Calculated properties

Fe (iron) (Im-3m, #229), cleavage fracture on a (100) plane decorated with P_Fe substitutional defects, 3.22 P per nm² or 1 per 4 primitive cells of the plane, neutral cell, cut between atomic planes 1.39 Å apart by r2SCAN on rescaled PBEsol geometries (remark: the same calculation in PBEsol missed its lab check) -> change in relaxed work of separation per P atom (bulk-to-surface segregation energy, negative if embrittling) -0.87 eV, change in relaxed work of separation ΔW_sep/W_sep,0 relative to the pure crystal -8.9 %
rutile TiO2 (P42/mnm), Au on Ti's site, net spin 1 μB at charge 0 and 0 μB at charge -1, in a metastable form at charge 0 and -1 by DD-r2SCAN + one-dimensional multiphonon theory with HSE06 coupling (remark: one charge is never the lowest (negative U); depends on the cell's size; the host also self-traps holes; a lower state was found; from an extrapolated curve; other routes probably dominate; depends on where the coupling is taken; such values missed their lab check badly, and real capture can be far faster) -> σp(T = 300 K) for direct multiphonon capture of a hole at a defect of charge -1 6.7e-22 cm²